Calculated properties

DFT-LDA run on anatase-structured TiO2–GeO2 ordered as a (001) superlattice, 5:1 cation layers per repeat, no external stress (remark: not checked against measurements) finished: energy relative to 0.833 anatase TiO2 + 0.167 rutile GeO2 = 66.6 meV per formula unit
LAK ΔSCF on r2SCAN geometries run on non-crystalline In-Zn oxide of metal composition In:Zn = 1:2, O atom (neighbours Zn at 1.93 Å (which has 4 O), Zn at 1.97 Å (4 O), Zn at 1.97 Å (4 O), In at 2.20 Å (5 O); 2.74 Å from the defect) at an O vacancy (charge 0; the missing O was bonded to 2 In and 2 Zn; nearest metals Zn at 1.7 Å, In at 2.1 Å, In at 2.1 Å, Zn at 2.7 Å and Zn at 3.3 Å) (remark: not checked against measurements; a learned potential made the glass; it may ionize in a larger cell) finished: EB(O 1s) − ⟨EB(O 1s, defect-free film)⟩ = 0.15 eV
DFT (r2SCAN) run on a-In–Ga–Zn–O with cation ratio In:Ga:Zn = 1:3:2, Zn atom (bonded to 4 O; 3.73 Å from the defect) at an O vacancy with one H 3.9 Å away (charge -1; as H on metal; the missing O was bonded to 2 Ga and 1 Zn; the metals nearest to the vacant site are Zn at 1.2 Å, Ga at 1.8 Å, Ga at 2.2 Å, Zn at 3.1 Å and Zn at 3.6 Å) (remark: such values missed their lab check; a learned potential made the glass; metals trap two of the electrons, and in HSE06 such forms are almost never as stable as charge +1; includes a lasting rearrangement of the glass; the sign means little, as η is near 1) finished: QCC C_Q for Zn-67 = -22.5 MHz, electric-field-gradient (EFG) asymmetry η = 0.98
DFT (r2SCAN) run on AlAs (space group F-43m, No. 216), under uniaxial strain perpendicular to (100), in-plane lattice parameters fixed finished: ρv² of the slowest elastic wave at 33% elongation = 4.2 GPa
DFT (r2SCAN) run on non-crystalline Ga-Zn oxide of metal composition Ga:Zn = 2:1, Ga atom (bonded to 4 O; 3.17 Å from the defect) at an O vacancy (charge 0; the missing O was bonded to 2 Ga and 1 Zn; nearest metals Zn at 1.3 Å, Ga at 1.6 Å, Ga at 2.8 Å, Ga at 3.2 Å and Ga at 3.5 Å) (remark: such values missed their lab check; a learned potential made the glass; includes a lasting rearrangement of the glass) finished: ⁷¹Ga C_Q = 19.8 MHz, electric-field-gradient (EFG) asymmetry η = 0.82
r2SCAN molecular dynamics run on (001)-oriented fluorinated monoclinic HfO2 with 7.6 bridging F per nm², then modified by 0.9 exchanges per nm² of O for 2 F, recoil ejection of HfF3 from the surface, one trajectory at a recoil energy of 23.94 eV, collective outward-normal kick to HfF3 including bridging ligands, 4 Hf-O and 3 F-Hf surface bonds, Hf 2.30 Å below the highest atom, 1.06 nm² cell, 0 K, departing species defined as the kicked atoms and any ligands hanging on them, excluding any that split off (remark: may be off, as the trajectory didn't conserve energy well) finished: magnetic moment within the departing fragment's atomic spheres at 276.93 fs = 0.02 μB
r2SCAN ΔSCF on r2SCAN+rVV10 geometries run on Si0.5Ge0.5(100)-(2×1), with one H on each dimer atom, C atom (in C12H15Ru; bonded to H and 2 C; one of 3 alike) of reacted (benzene)(1,3-cyclohexadiene)ruthenium (turned into C12H15Ru (with H from the slab, on Si)), coverage 0.82 per nm² (remark: not checked against measurements; one random arrangement of the alloy; other products may be lower) finished: initial-state part of the C 1s shift (relative to C bonded to H, 2 C and Ru in gaseous Ru(C6H6)(chd), a mean over 6 such atoms) = 0.63 eV
DFT-LDA run on polar o-phase HfO2 (Pca2_1) doped with Sr on 3.12% of cation sites, with 1.56% of the O sites vacant for charge compensation and a further 1.56% vacant uncompensated, zero stress, single Hf31SrO62 SQS, single domain, axis 1 ∥ long axis, axis 3 ∥ P (fluorite reference) (remark: not checked against measurements) finished: elastic tensor component C44 = 90 GPa, elastic tensor component C55 = 92 GPa, elastic tensor component C66 = 126 GPa
DD-RSH-CAM run on zircon-type ZrSiO4, strontium-on-zirconium substitution (remark: a charge may not be stable) finished: 0–0 transition energy for electron capture starting from charge state -1 = 6.10 eV, Franck–Condon shift for electron capture at charge -1 = 1.49 eV, mean energy of the phonons coupled to electron capture by a center of charge -1 = 80 meV, HR factor S, lower limit (e⁻ capture, charge state -1) = 18.6, classical barrier for nonradiative electron capture in the -1 charge state = 3.54 eV, peak emission energy Eem for electron capture at charge -1 (if radiative) = 4.60 eV
DFT (r2SCAN) run on ZnO (space group P63mc, No. 186), Cd substituting for Zn at a c-type threading screw dislocation (TSD), b = [0001], line direction [0001], lowest-energy core found, one defect every 10.4 Å along the line finished: d_min(Cd–X) in bulk, X = any neighboring atom, charge state 0 = 2.16 Å, q_Löwdin(Cd), bulk, defect charge 0 = 1.44 e, relaxation volume in the bulk, charge state 0 = 7.5 Å3
r2SCAN+rVV10 with HSE06 band edges run on GeAsSe (space group Pnna, No. 52), oxygen in an interstitial position (remark: a lower state may be missing; the guest may have taken a host atom's site) finished: max. stable charge state q = 2 e
LDA + Kubo-Greenwood on PBEsol geometries run on amorphous Ru65Ti35, melt-quenched, atoms at rest (remark: the same calculation in r2SCAN missed its lab check on glasses; one sample is partly crystalline; a learned potential made the glass) finished: electrical resistivity in the T → 0 limit = 126 μΩ cm
r2SCAN+rVV10 run on single Al adatom at an A step (with a square microfacet) of Os(0001) (remark: this method missed its lab check on metal adatoms) finished: Ead at the lower side of the step edge (isolated-atom reference, negative = stable) = -5.842 eV
r2SCAN ΔSCF on HSE06 geometries run on GeO2/Ge(001) interface, O atom (bonded to 1 H at 0.96 Å and 1 Ge at 1.73 Å with an angle of 117°; bonded to the added H; 2.0 Å into the amorphous GeO2 from the interface) at interstitial H (charge -1; 2.6 Å into the amorphous GeO2 from the interface) in a stack (remark: atoms' shifts narrowly missed their lab check; one small model of the interface; atoms move off their sites; the H stays a proton, with its electrons on the stack's own atoms) finished: ΔBE (O 1s, same atom, with defect minus without) = 0.87 eV
PBEsol on HSE06 geometries run on sapphire (Al2O3), tantalum-on-aluminum substitution, charge -3, spin 1/2, about C1 symmetry, nucleus: O with 3 Al at 1.75 to 1.89 Å and 1 Ta at 2.10 Å, 2.1 Å from the atom with the most spin (remark: this charge is never the stable one) finished: isotropic part of the ¹⁷O hyperfine tensor = 0.45 MHz, anisotropic part b of the ¹⁷O hyperfine interaction (A∥ = a_iso + 2b) = -7.74 MHz, eQV_zz/h at the ¹⁷O nucleus = 2.53 MHz, ∫(ρ↑ − ρ↓) dV over the atom's Voronoi cell = 0.068 electrons
RPBE on r2SCAN geometries run on Ta2AlC (space group P63/mmc, No. 194), sodium in an interstitial position (remark: not checked against measurements; it pushes an atom of Al off its site) finished: dissolution energy of Na, referenced to bulk Na = 4.80 eV